Crystal & Symmetry & System & Theory & Remark & Result \\
\hline
ordered TiTa$_{0.5}$Nb$_{1.5}$ & Cmmm & on the lattice of Ti2TaMo3 & HSE06 & - & density of states within about 0.2 eV of the Fermi energy 1.146 states/eV per atom \\
MgZr3N & Pm-3m & - & LDA & - & formation energy -0.9 eV atom⁻¹ \\
CaAg$_{2}$In & Fm-3m & at 6 GPa & r2SCAN & without LO-TO splitting & highest Γ-point phonon frequency 224 cm⁻¹ \\
Li$_{2}$CaMgBr$_{4}$Cl$_{2}$ & P1 & -2% uniaxial strain along [010] & PBEsol & - & lowest ω$_{opt}$(Γ) (< 0 if imaginary) 53.34 cm⁻¹; one-third of the trace of the high-frequency dielectric tensor 3.352; isotropically averaged refractive index n(λ → ∞) 1.831 \\
Ba$_{2}$Cd$_{2}$In & Immm & - & r2SCAN+SOC & - & V/N 35 Å³/atom \\
FeRhPt$_{4}$ & Amm2 & - & PBEsol & - & aggregate compressional wave velocity V$_{P}$ 4.546 km s⁻¹; transverse wave speed c$_{T}$ in a polycrystalline solid 2.148 km s⁻¹; Debye temperature derived from elastic moduli 295.9 K \\
KAsF$_{6}$ & R-3 & - & MS-B86bl & - & formation energy -2.3 eV atom⁻¹ \\
AgCd$_{2}$GaTe$_{4}$ & I-42m & - & PET-OMAD-S (machine-learned potential) & - & lowest ω$_{opt}$(Γ) (< 0 if imaginary) 36.80 cm⁻¹ \\
Ir$_{3}$Ru & Pm-3m & - & PBEsol & - & V/N 14 Å³/atom \\
Cd4Se3S & P-43m & - & GW (G0W0@PBEsol) & - & computed bandgap energy 1.3 eV \\
TlSnGaF$_{6}$ & P3 & - & rVV10 & doubtful & hole effective mass (harmonic mean over directions) 3.325 m_0 \\
Au3Cu & Pm-3m & -3% uniaxial strain along [111] & PBEsol & doubtful & density of states within about 0.2 eV of the Fermi energy 0.289 states/eV per atom; ⟨v$_{F}$⟩ 8.803 10⁵ m/s; strain energy per atom 3.789 meV/atom \\